With HSE06 hybrid DFT, we obtain for a regular As-As bond with added 2 H near the interface of Al2O3 on As-terminated In0.5Ga0.5As(001) (at a depth of 1.2 Å in In₀.₅Ga₀.₅As, measured from interface 1 between its upper As-terminated (001) face and Al₂O₃) (remark: one site in one model; one charge is only metastable; this method missed its lab check) a transition level above valence band of In0.5Ga0.5As (+1/0) of -0.07 eV.